First-principles data

amorphous indium zinc oxide with an atomic In:Zn ratio of 2:1, O atom (bonded to 3 In; 3.06 Å from the defect) at an O vacancy (charge +2; the missing O was bonded to 3 In; nearest metals In at 2.2 Å, In at 2.2 Å, In at 2.8 Å, In at 3.3 Å and In at 3.6 Å) by LAK on r2SCAN geometries (remark: such values missed their lab check; a learned potential made the glass; includes a lasting rearrangement of the glass) -> C_Q(¹⁷O) 2.99 MHz
dissociation of adsorbed BHOC(CF₃)(CHC(CF₃)(O)) into adsorbed BOC(CF₃)(CHC(CF₃)(O)) and an adsorbed H atom on the (111) surface of Ir by optB88-vdW//rev-vdW-DF2 (remark: not checked against measurements) -> reaction energy for separately adsorbed reactants and products -0.45 eV
Sc-substituted polar orthorhombic ZrO₂ with Sc on 6.25% of cation sites and 1.56% of the O sites vacant to compensate it, (111) film at -2% biaxial strain, one quasi-random Zr30Sc2O63 cell, single domain, axis 1 the long one and 3 along the polarization as counted from fluorite by r2SCAN+rVV10 (remark: not checked against measurements) -> e33 piezoelectric coefficient -1.89 C/m2, e31 piezoelectric coefficient -0.87 C/m2, e32 piezoelectric coefficient -1.90 C/m2, e15 piezoelectric coefficient -0.11 C/m2, e24 piezoelectric coefficient 0.75 C/m2
gas-phase dissociation Si(nPr)(OMe)2⁻ → Si(nPr)(OMe) + OCH3⁻ by ωB97M-V//ωB97X-D3(BJ) (remark: not checked against measurements) -> dissociation energy at 0 K 3.02 eV
elementary step Ru(CH₃)Cl₃* + * → RuCl₃* + CH₃* on Al-terminated RuAl(100) by rev-vdW-DF2 (remark: this method puts whole depositions too far uphill; a bond is so stretched that an adsorbate may be little more than its pieces) -> reaction energy for separately adsorbed reactants and products 0.25 eV
vacancy of Te beside a vacancy of Te across the layer in free-standing monolayer 2H-WTe2 by rev-vdW-DF2 (remark: not checked against measurements) -> pairing energy (positive means attraction) for neutral pair from neutral constituents 1.02 eV
gas-phase reaction Al(acac)Cl2 → Al(CH3)Cl2 + CH3C(O)CHCO, acac: acetylacetonate by PBE0-D3(BJ) (remark: not checked against measurements) -> enthalpy change for the reaction at 298 K 363.1 kJ/mol, ΔrS at 298 K, 1 bar 217 J/(mol K)
amorphous indium zinc oxide with an atomic In:Zn ratio of 1:1, In atom (bonded to 5 O; 2.86 Å from the defect) at interstitial H (charge -1; as a hydroxyl; nearest metals In at 2.7 Å, In at 2.7 Å, In at 2.9 Å, In at 3.1 Å and Zn at 3.1 Å) by LAK on r2SCAN geometries (remark: such values missed their lab check, which had only other elements; a learned potential made the glass; it may ionize in a larger cell; metals trap two of the electrons, and in HSE06 such forms are almost never as stable as charge +1; includes a lasting rearrangement of the glass; the sign means little, as η is near 1) -> ¹¹⁵In C_Q 131 MHz
hydrogen interstitial close to the amorphous ZrO₂/amorphous SiO₂ interface, 0.8 Å into the amorphous SiO2 from interface 1, bonded to 1 O at charge +1, bonded to 1 Zr at charge -1 by DFT-HSE06 (remark: one site in one model; includes a wider rearrangement of the stack; not converged with the cell's size; its depth differs with its charge; this method missed its lab check) -> thermodynamic charge-state transition energy (+1/-1) measured from the valence band top of amorphous ZrO₂ 3.65 eV, EC − Et (+1/-1, a-ZrO₂) 1.41 eV, thermodynamic charge-state transition energy (+1/-1) measured from the valence band top of amorphous SiO₂ 4.43 eV, EC − Et (+1/-1, a-SiO₂) 3.05 eV
aqueous-phase reaction in which HO₂⁻ oxidizes the Ge-Ge bond of the germanium model cluster GeF₃-GeH₃, 3 further explicit waters, etchant at 1 mol/L, multistep oxidation by r2SCAN-D4/SMD//B3LYP-D4 (remark: this method missed its lab check; in ωB97M-V/SMD it lies below a neighboring minimum, so is no barrier from that side) -> ΔG(separated reactants → transition state 2) for forming the Ge–O bond at 25 °C -34.5 kJ/mol, Gibbs free energy of the fourth transition state (2 H transfers) relative to the separated reactants at 25 °C -10.9 kJ/mol
Si(110):H with one Si–H bond per top-layer atom, reaction Si-H* + SiHCl3 → Si-SiCl3* + H2, 1.25 nm² cell by r2SCAN+rVV10 -> H-H separation at the saddle point (bond formed in the reaction) 1.14 Å, Si-Si separation at the saddle point (bond formed in the reaction) 2.70 Å, Si-H interatomic distance at the TS geometry (shorter of two bonds broken in the reaction) 1.64 Å, longer of the two scissile Si–H bond lengths in the TS geometry 1.87 Å, lower bound on the imaginary frequency along the reaction coordinate at the transition state 1227 cm⁻¹
hydroxylated bixbyite In₂O₃(111) slab carrying 3.4 bridge-bonded OH per nm², gain peak (mostly the O-H stretch of weakly hydrogen-bonded OH bonded to three In; the lower in wavenumber of 2 such) in the infrared difference spectrum (after less before, reacting groups only, field normal to the surface, 20 cm-1 line width) of the step O-H* + HfCl4 → O-HfCl3* + HCl, 1.8 nm² cell by r2SCAN+rVV10 (remark: such values missed their lab check in r2SCAN+rVV10; the product may have lower forms) -> band position (harmonic approximation) 3561 cm⁻¹